DFT results

LaCoAl<sub>4</sub> [Cmcm] | r2SCAN meta-GGA | formation energy: -0.45 eV atom⁻¹
LiVTe2 [C2/m] | r²SCAN+rVV10 | total magnetic moment per atom: 0.51 Bohr magnetons per atom
ilmenite-type CoMnO<sub>3</sub> | PBEsol+DMFT at 600 K | magnetic-ion contribution to the states at the poorer edge of the DMFT gap (0 if there is no gap or a wide band sets it): 17 % | average long-lived magnetic moment of the Mn atoms from DMFT: 2.96 μ_B
TlPt<sub>2</sub>S<sub>3</sub> [P-3m1] | r2SCAN meta-GGA | bulk modulus: 35 GPa
AlB2-type MgB<sub>2</sub>(0001) [P6/mmm] | r2SCAN meta-GGA | E<sub>surf</sub>: 2.09 J/m²
Li5NiO4 [Aea2] | r²SCAN+U | total magnetic moment per atom: 0.00 Bohr magnetons per atom
α-MnF<sub>4</sub> | r²SCAN+U | calculated density: 3.61 g/cm3 | energy relative to competing phases: -104 meV atom⁻¹
2H-NbS<sub>2</sub> [P6<sub>3</sub>/mmc] | r2SCAN meta-GGA | calculated density: 4.24 g/cm3 | cohesive energy: 5.33 eV atom⁻¹ [observed: density 4.41 g/cm³ (hexagonal); NbS2 (phase not stated): cohesive energy 5.68 eV per atom]